Calculated properties

Within PW6B95-D3(BJ)//ωB97X-D3(BJ), the product complex of the gas-phase protolysis Pt(CH2CHCH2)2 + CH3CH2OH → Pt(CH2CHCH2)(CH3CH2O) + CH3CHCH2 (singlet) (remark: not checked against measurements) is found to have a relative enthalpy at 298 K (vs. separated reactants) of -7.3 kJ/mol.
the encounter complex of ReCl₅ and (CH₃)₂NNH₂ in the gas-phase protolysis yielding Re(CH₃N(CH₃)NH)Cl₄ and HCl (spin multiplicity 3) was studied in PW6B95-D3(BJ)//ωB97X-D3(BJ) (remark: not checked against measurements; strong spin-orbit coupling is left out), where its relative enthalpy at 298 K (vs. separated reactants) equals -118.4 kJ/mol.
the product complex for the gas-phase ligand-exchange reaction Pt(CH<sub>3</sub>)Cl(CO)<sub>2</sub> + Al(CH<sub>3</sub>)<sub>3</sub> → Pt(CH<sub>3</sub>)<sub>2</sub>(CO)<sub>2</sub> + Al(CH<sub>3</sub>)<sub>2</sub>Cl (S = 0) was studied in PW6B95-D3(BJ)//ωB97X-D3(BJ) (remark: not checked against measurements), where its relative enthalpy at 298 K (vs. separated reactants) equals -122.6 kJ/mol.
the reactant adduct in the vapor-phase ligand-exchange step YCl<sub>3</sub> + SiH(CH<sub>3</sub>)<sub>3</sub> → YHCl<sub>2</sub> + SiCl(CH<sub>3</sub>)<sub>3</sub> (S = 0) was studied in PW6B95-D3(BJ)//ωB97X-D3(BJ) (remark: not checked against measurements), where its relative enthalpy at 298 K (vs. separated reactants) equals -67.5 kJ/mol.
Within PW6B95-D3(BJ)//ωB97X-D3(BJ), the reactant-side complex (gas-phase protolysis, RhCl₃F₃ + HCl → RhCl₄F₂ + HF) (2S + 1 = 4) (remark: not checked against measurements; a ground state's spin is unsure; a species has a lower, rearranged form) is found to have a relative enthalpy at 298 K (vs. separated reactants) of -66.6 kJ/mol.
the reactant complex of the gas-phase protolysis MoCp2Cl2 + CH3OH → Mo(CH3O)Cp2Cl + HCl (singlet) was studied in PBE0-D3(BJ)//ωB97X-D3(BJ) (remark: not checked against measurements), where its relative enthalpy at 298 K (vs. separated reactants) equals -40.5 kJ/mol.
the reactant-side complex (gas-phase protolysis, Ta(CH<sub>3</sub>O)<sub>4</sub>(NH<sub>2</sub>) + NH<sub>3</sub> → Ta(CH<sub>3</sub>O)<sub>3</sub>(NH<sub>2</sub>)<sub>2</sub> + CH<sub>3</sub>OH) (S = 0) was studied in ωB97M-V//ωB97X-D3(BJ) (remark: not checked against measurements), where its relative enthalpy at 298 K (vs. separated reactants) equals -52.6 kJ/mol.
the reactant adduct in the vapor-phase ligand-exchange step NbHCl<sub>4</sub> + BH<sub>3</sub> → NbH<sub>2</sub>Cl<sub>3</sub> + BH<sub>2</sub>Cl (S = 0) was studied in PW6B95-D3(BJ)//ωB97X-D3(BJ) (remark: not checked against measurements), where its relative enthalpy at 298 K (vs. separated reactants) equals -133.5 kJ/mol.
the product complex for the gas-phase ligand-exchange reaction Nb(CH<sub>3</sub>)<sub>3</sub>Cl<sub>2</sub> + Zn(C<sub>2</sub>H<sub>5</sub>)<sub>2</sub> → Nb(C<sub>2</sub>H<sub>5</sub>)(CH<sub>3</sub>)<sub>2</sub>Cl<sub>2</sub> + Zn(C<sub>2</sub>H<sub>5</sub>)(CH<sub>3</sub>) (S = 0) was studied in PBE0-D3(BJ)//ωB97X-D3(BJ) (remark: not checked against measurements), where its relative enthalpy at 298 K (vs. separated reactants) equals -29.7 kJ/mol.
the reactant complex of the gas-phase ligand exchange Cu(dmap)2 + Zn(C2H5)2 → Cu(C2H5)(dmap) + Zn(C2H5)(dmap) (doublet; dmap: 1-dimethylamino-2-propoxide) was studied in ωB97M-V//ωB97X-D3(BJ) (remark: not checked against measurements), where its relative enthalpy at 298 K (vs. separated reactants) equals -70.0 kJ/mol.
the reactant adduct in the vapor-phase ligand-exchange step MoO<sub>2</sub>(CH<sub>3</sub>)Cl + Al(CH<sub>3</sub>)<sub>3</sub> → MoO<sub>2</sub>(CH<sub>3</sub>)<sub>2</sub> + Al(CH<sub>3</sub>)<sub>2</sub>Cl (S = 0) was studied in PW6B95-D3(BJ)//ωB97X-D3(BJ) (remark: not checked against measurements), where its relative enthalpy at 298 K (vs. separated reactants) equals -84.4 kJ/mol.
the reactant complex of the gas-phase oxidative addition Ir(EtCp)(CO) + HCl → IrH(EtCp)Cl(CO) (spin triplet) was studied in PW6B95-D3(BJ)//ωB97X-D3(BJ) (remark: not checked against measurements; strong spin-orbit coupling is left out), where its relative enthalpy at 298 K (vs. separated reactants) equals -24.6 kJ/mol.